Compound, Space group, Case, Method, Remark, Result
ordered Ga0.75Al0.25N, C2/m, -, SevenNet-l3i5 (machine-learned potential), -, formation energy -0.30 eV/atom
ZnAl2Se4, I-4, "neutral Al vacancy (site 1 of 2), 35-atom cell", SCAN, -, net spin moment of the cell 3 μB; largest spin moment on one atom 0.386 μB
C3Ge3Si4Sn2, Pmm2, "substitutional Al impurity at the Si site (next to 4 Ge), 1 of 8 replaced", DFT-PBEsol, -, lattice constant a 3.570 Å; lattice constant b 11.22 Å; lattice constant c 5.137 Å; mean distance from the doped site to its 4 nearest neighbours 2.386 Å; change in volume per atom 0.434 %
CoAg intermetallic, R-3m, "(11-20) face, film 4.0 angstroms in thickness", DFT-PBEsol, -, density of states within about 0.2 eV of the Fermi level 1.070 states/eV per atom; spin polarisation near the Fermi level -69.80 %; largest spin moment on one atom 1.918 μB
Ca2NBr, R-3m, "(11-20) surface, 7.3 Å film", SCAN, -, electron affinity 1.54 eV
In7Bi intermetallic, P-6m2, "substitutional Pb impurity at the In site (site 3 of 3), 4.76% Pb doping", DFT (LDA), "doubtful: the k-mesh, or the interpolation on it, may be too coarse", density of states within about 0.4 eV of the Fermi level 0.487 states/eV per atom
strontium boride SrB6, Pm-3m, "(311) face, film 5.0 angstroms in thickness", DFT-r2SCAN, -, surface energy 2.35 J/m2
ordered Sc4.5Al4.5SN8, P31m, far configuration, DFT-PBE, -, lattice constant a 5.798 Å; lattice constant c 16.39 Å; shortest distance between the two S atoms 5.418 Å